PBE0-D3(BJ)/SMD//B3LYP-D4 run on the aqueous cleavage of the Hf-N bond of HfF3-NH2 (a cluster model of the oxidised surface of a nitride of Hf) by HF2⁻, 3 further explicit waters, etchant at 1 mol/L, a path on which the metal first binds the new group (remark: this method missed its lab check; the change with temperature is unreliable; the metal has fewer neighbors than in many solids, so may react far more easily than its film; the metal may hold too few waters; ωB97M-V's barriers on metals are below measured ones) finished: base-10 logarithm of the per-bond Eyring rate in s⁻¹ at 80 °C and an etchant concentration of 1 mol L⁻¹ = 5.2
LC-ωPBE-D3(BJ)/SMD//B3LYP-D4 run on aqueous Si(OH)2F-OSiH3 + HF2⁻ reaction (Si–O cleavage, SiO2 cluster model), +1 explicit H2O, [etchant] = 1 M, associative route (remark: this method missed its lab check; the change with temperature is unreliable; with so few waters the barrier may be far off) finished: base-10 logarithm of the per-bond Eyring rate in s⁻¹ at 80 °C and an etchant concentration of 1 mol L⁻¹ = 5.5
LC-ωPBE-D3(BJ)/SMD//B3LYP-D4 run on the aqueous cleavage of the Si-Si bond of Si(OH)3-SiH2F (a cluster model of silicon) by F⁻, 3 further explicit waters, etchant at 1 mol/L, associative path (remark: this method missed its lab check; the change with temperature is unreliable) finished: base-10 logarithm of the per-bond Eyring rate in s⁻¹ at 80 °C and an etchant concentration of 1 mol L⁻¹ = 0.9
ωB97M-V/C-PCM//B3LYP-D4 run on aqueous SiF3-OSi(OH)3 + OH⁻ reaction (Si–O cleavage, SiO2 cluster model), 6 extra explicit H2O, [etchant] = 1 M, associative pathway (remark: this method missed its lab check; the change with temperature is unreliable) finished: base-10 logarithm of the per-bond Eyring rate in s⁻¹ at 80 °C and an etchant concentration of 1 mol L⁻¹ = 3.2